[PBEsol] Ba-site-substituted BaTiO3 in the perovskite structure (4 Ca per 8 f.u.), one quasi-random cell, stress-free (remark: not checked against measurements; the perovskite cell's tilts and polarity may come from its cation order): energy of formation from the perovskites, 0.5 BaTiO3 + 0.5 CaTiO3 = 147.2 meV per formula unit
[r2SCAN] La-doped tetragonal (P42/nmc) HfO2 with La on 6.25% of cation sites and compensating vacancies on 1.56% of O sites, clamped to the polar phase's (111) plane at +1% biaxial strain, in its own lowest orientation, one quasi-random Hf30La2O63 cell (remark: not checked against measurements; the tetragonal cell is distorted, and is tetragonal only on average): shortest pseudocubic lattice parameter = 5.133 angstrom, pseudocubic lattice parameter bpc, with apc ≤ bpc ≤ cpc = 5.150 angstrom, long-axis lattice parameter of the pseudocubic cell = 5.190 angstrom
[PBEsol at r2SCAN's lattice] alpha-quartz SiO2 (space group P3_221), P_O center, charge 0, C1 symmetry, atom: the defect's P, with 2 Si as neighbours: Einstein frequency along the stiffest axis (all other atoms fixed) = 428 cm^-1
[LC-ωPBE-D3(BJ)/SMD//B3LYP-D4] the aqueous cleavage of the Si-O bond of Si-OH at a corner of the cage Si4O6, whose other corners bear H (a cluster model of SiO2) by HF with H3O⁺, 3 further explicit waters, etchant at 1 mol/L, its parts already together, associative path (remark: this method missed its lab check): ΔG of the reactant complex vs. separated reactants (25 °C) = 34.0 kJ/mol, activation free energy from the separated reactants to the first transition state (Si–F bond formation) at 25 °C = 52.2 kJ/mol, ΔG(INT1, adduct) at 25 °C relative to separated reactants = 43.7 kJ/mol, Gibbs free energy of the second intermediate (adduct) relative to the separated reactants at 25 °C = 29.2 kJ/mol, Gibbs free energy of TS3 (Si-O bond cleavage) relative to the separated reactants at 25 °C = 41.4 kJ/mol, product-complex free energy at 25 °C, referenced to the free reactants = 29.0 kJ/mol